| Formula | Symmetry | Case | Method | Remark | Result |
|---|---|---|---|---|---|
| Nb2WZn | P4/mmm | - | r2SCAN | - | enthalpy of formation -0.04 eV atom⁻¹ |
| Ti6NbIn3 | P21/m | - | r2SCAN | - | enthalpy of formation -0.19 eV atom⁻¹ |
| CaY8 | I4/mmm | - | r2SCAN | - | DOS at the Fermi level 1.00 per eV per atom |
| Fe6GeSi | P4/mmm | - | r2SCAN | - | average volume of iron atoms by Bader partitioning 11.0 Å³; average volume of germanium atoms by Bader partitioning 14.3 Å³; average volume of silicon atoms by Bader partitioning 13.0 Å³ |
| YHfCu2Sn2 | P-3m1 | - | r2SCAN | - | 11 component of the elastic stiffness tensor in Voigt notation 194 GPa; 12 component of the elastic stiffness tensor in Voigt notation 64.4 GPa; 13 component of the elastic stiffness tensor in Voigt notation 61.4 GPa; 33 component of the elastic stiffness tensor in Voigt notation 115 GPa; 44 component of the elastic stiffness tensor in Voigt notation 63.5 GPa; 14 component of the elastic stiffness tensor in Voigt notation 18.3 GPa |
| Fr4Ca3Cl10 | I4/mmm | - | r²SCAN+rVV10 | - | V/N 33.1 Å^3/atom |
| CuGa2Se3S | P1 | - | HSE06 | - | calculated bandgap 0.00 eV |
| AuIn4 | Ccce | - | r2SCAN | - | V/N 24.9 Å^3/atom |
| Ag2Al2GeS6 | C2/m | - | r2SCAN | - | enthalpy of formation -0.68 eV atom⁻¹ |
| InAl4S7 | Pmn21 | - | r2SCAN | - | average net Bader charge per In atom 1.04 e; average net Bader charge per Al atom 2.35 e; average net Bader charge per S atom -1.49 e |
| RuPdGa2 | Fm-3m | - | r2SCAN | - | R(450 nm) 43 %; R(550 nm) 52 %; R(633 nm) 45 %; R(650 nm) 45 % |
| Sb3O2S3 | I4/mmm | 121Sb Mössbauer spectrum | r²SCAN+rVV10 | - | average Mössbauer isomer shift (IS) referenced to InSb -7.79 mm/s |
| Ca2ZrWO6 | P21/c | - | r²SCAN+U | - | Weiss constant θ -39 K |
| CoPt2 | P-3m1 | - | r2SCAN | - | perceptual lightness L* 87; CIELAB a* -2; CIELAB b* 5; C* 5 |
| GdTa3O9 | P-1 | - | r2SCAN | - | per-atom electron population of the occupied O(2p) states 4.9; centre of gravity of the occupied O 2p states with respect to the top of the valence band -2.32 eV |
| CaCoNiGe2 | I-4m2 | - | r2SCAN | metallic, and in good metals electrons carry most of the heat | K/G 1.64; longitudinal sound velocity 5.28 km s⁻¹; shear-wave speed c_s 3.06 km s⁻¹; average sound velocity 3.39 km s⁻¹; Debye temperature 398 K; κ_ph,min 0.98 W/m-K |
| FrPu2Cl7 | Cmmm | - | r²SCAN+rVV10 | - | NN Pu–Cl separation 2.72 Å; NN Fr–Cl separation 3.72 Å |
| ZnScF5 | C2/c | - | HSE06 | - | calculated smallest direct band-gap energy E_g,dir 8.00 eV; calculated E_g (with SOC) 7.99 eV |
| VMo5Rh6 | Immm | - | r2SCAN | - | V/N 14.3 Å^3/atom |
| BaP5 | P21/m | - | r²SCAN+rVV10 | - | ratio of absorption cross-section to particle volume for a small sphere suspended in water at wavelengths of 400 to 700 nm 7.2 μm²/μm³; ratio of absorption cross-section to particle volume for a small sphere suspended in water at wavelengths of 700 to 1350 nm 3.3 μm²/μm³ |
| ZrTa3V8 | P3m1 | - | r2SCAN | - | V/N 15.3 Å^3/atom |
| Sc3Cu4Ga7 | C2/m | - | r2SCAN | - | 44 component of the elastic stiffness tensor in Voigt notation 72.3 GPa; 55 component of the elastic stiffness tensor in Voigt notation 58.2 GPa; 66 component of the elastic stiffness tensor in Voigt notation 60.9 GPa; 15 component of the elastic stiffness tensor in Voigt notation 1.5 GPa; 25 component of the elastic stiffness tensor in Voigt notation -19.5 GPa; 35 component of the elastic stiffness tensor in Voigt notation 4.0 GPa |
| Fe3Sb2O4Br4 | Cmce | - | r²SCAN+U+rVV10 | - | pressure derivative of the band gap -4.7 meV/GPa; calculated band-gap deformation potential dE_g/d ln V 0.11 eV; calculated dE_g^dir/d ln V 0.08 eV; logarithmic derivative of the magnetic moment with respect to volume 0.02; inverse volume compressibility 23.3 GPa |
| LuPbH | P-6m2 | - | HSE06 | - | calculated bandgap 0.00 eV |
| SrPdAuSn2 | P4/nmm | - | r2SCAN | - | ratio of absorption cross-section to particle volume for a small sphere suspended in water at wavelengths of 400 to 700 nm 31 μm²/μm³; ratio of absorption cross-section to particle volume for a small sphere suspended in water at wavelengths of 700 to 1350 nm 5.2 μm²/μm³ |
| Ag3PdSc3O8 | C2/m | - | HSE06 | - | calculated bandgap 2.24 eV |
| SrRh2Sn2 | P4/nmm | - | r2SCAN | - | compression modulus 100 GPa |
| Ni2MnIrO8 | Cmmm | - | r²SCAN+U | - | average volume of nickel atoms by Bader partitioning 7.9 Å³; average volume of manganese atoms by Bader partitioning 6.6 Å³; average volume of iridium atoms by Bader partitioning 10.5 Å³; average volume of oxygen atoms by Bader partitioning 10.9 Å³ |
| N2SeS2O2 | C2/c | - | r²SCAN+rVV10 | - | effective mass of holes at an angle of 8° to [10−1] 0.83 mₑ; effective hole mass along a direction tilted 30° from the normal to the a–b plane 1.6 mₑ; b-axis hole effective mass 3.3 mₑ |
| VSbO2 | C2/m | 121Sb Mössbauer spectrum | r2SCAN | - | antimony isomer shift referenced to InSb -5.30 mm/s; e²qQ for Sb -16.38 mm/s; zz component of the Sb electric-field-gradient tensor in its principal axis system 37.4 ×10²¹ V/m²; EFG asymmetry (Sb) 0.01 |
| CaZn11Ga | C2/m | - | r2SCAN | - | modulus of the gallium nuclear quadrupole coupling e²Qq/h 8.69 MHz; Ga NQR frequency ν_NQR (highest line) 4.48 MHz |
| Pt6Cu5Ge | Cmmm | - | r2SCAN | - | V/N 13.6 Å^3/atom |